Simulation summary

DFT (PBEsol) predicts that a neutral Se vacancy (next to 2 Hf and 1 Sn) in a sheet of HfSn2S2Se4 (27-atom cell) has an E_vac − E_VBM of 5.7 eV.

HSEsol predicts that the (010) surface of Ga5P2Sb3 [Imm2] (10.3 Å film) has an E_vac − E_VBM of 5.1 eV.

DFT (LDA) gives a sheet of ZrMo2Se4Te2 [Cm] (1 layer) (remark: doubtful) an E_vac − E_VBM of 5.2 eV.

r2SCAN+rVV10 predicts that an atomically thin sheet of monoclinic Tl2HfSe3 [P2_1/m, No. 11] (2-layer-thick film) has an E_vac − E_VBM of 4.1 eV.

TM predicts that an atomically thin sheet of monoclinic SbAsO3 [P2_1/c, No. 14] (2-layer-thick film) has an E_vac − E_VBM of 5.9 eV.

DFT (r2SCAN) predicts that the (11-20) surface of rhombohedral ordered Zr0.5Ti0.5NiGe [R3m, No. 160] (thickness t = 8.1 Å) has an E_vac − E_VBM of 4.0 eV.

DFT (PBEsol) predicts that the (100) surface of monoclinic Al2S3 [C2/m, No. 12] (thickness t = 7.4 Å) has an E_vac − E_VBM of 6.2 eV.

mTASK gives an atomically thin sheet of orthorhombic ordered HfS0.5Se1.5 [Pmn2_1, No. 31] (2-layer-thick film) (remark: doubtful) an E_vac − E_VBM of 6.0 eV.

r2SCAN+rVV10 gives the (010) surface of monoclinic Pb2FeBiO6 [C2/m, No. 12] (thickness t = 11.3 Å) (remark: not the ground state) an E_vac − E_VBM of 5.8 eV.

HLE16 predicts that the (100) surface of tetragonal ordered CdS0.2Te0.8 [I-4m2, No. 119] (thickness t = 4.5 Å) has an E_vac − E_VBM of 6.7 eV.

DFT (PBEsol) gives the (0001) surface of hexagonal ordered Si0.5Ge0.5 [P-6m2, No. 187] (19.3 Å film with H-terminated surfaces) an E_vac − E_VBM of 4.3 eV.

hybrid DFT (HSE06) predicts that an atomically thin sheet of trigonal CrSeBr [P3m1, No. 156] (2-layer-thick film) (remark: doubtful) has an E_vac − E_VBM of 5.8 eV.

N12-SX gives the (100) surface of tetragonal HgZn2SSe2 [I-4m2, No. 119] (thickness t = 4.0 Å) an E_vac − E_VBM of 5.6 eV.

DFT (r2SCAN) gives the (010) surface of KLiBr2 [Cmcm] (21.7 Å film) an E_vac − E_VBM of 6.9 eV.

DFT (r2SCAN) predicts that a Te atom occupying a Se lattice site (Te_Se) in a sheet of ordered HfS1.5Se0.5 (1 out of 6) has an E_vac − E_VBM of 6.3 eV.

HISS gives the (110) surface of orthorhombic KNaPdSe2 [Cmc2_1, No. 36] (thickness t = 14.3 Å) an E_vac − E_VBM of 3.9 eV.